We ran ωB97M-V//ωB97X-D3(BJ) on gaseous Ta(OH)2 (name: dihydroxotantalum) and found that its Ta 5d weight in the excess-electron MO of the relaxed anion is 96 % and its root-mean-square (RMS) radius of the orbital occupied by the extra electron in the geometry-optimized anion is 1.4 angstrom.
When gaseous Ta(OMe)5 (name: pentamethoxotantalum) is calculated with ωB97M-V//ωB97X-D3(BJ) (remark: the ion is at best metastable), the Ta 5d weight in the excess-electron MO of the relaxed anion is 78 %, the O 2p weight in the excess-electron MO of the relaxed anion is 10 %, the share of the attached electron's orbital in the relaxed anion not accounted for by the isolated atoms' occupied shells is 6 % and the root-mean-square (RMS) radius of the orbital occupied by the extra electron in the geometry-optimized anion is 1.5 angstrom.
We ran ωB97M-V//ωB97X-D3(BJ) on gaseous Ta(NtBu)H (name: (tert-butylimido)hydridotantalum) and found that its Ta 5d weight in the excess-electron MO of the relaxed anion is 85 %, its Ta 6s weight in the excess-electron MO of the relaxed anion is 12 % and its root-mean-square (RMS) radius of the orbital occupied by the extra electron in the geometry-optimized anion is 1.5 angstrom.
When gaseous Ta(OEt)5 (name: pentaethoxotantalum) is calculated with ωB97M-V//ωB97X-D3(BJ) (remark: the ion is at best metastable), the Ta 5d weight in the excess-electron MO of the relaxed anion is 78 %, the O 2p weight in the excess-electron MO of the relaxed anion is 10 %, the share of the attached electron's orbital in the relaxed anion not accounted for by the isolated atoms' occupied shells is 6 % and the root-mean-square (RMS) radius of the orbital occupied by the extra electron in the geometry-optimized anion is 1.5 angstrom.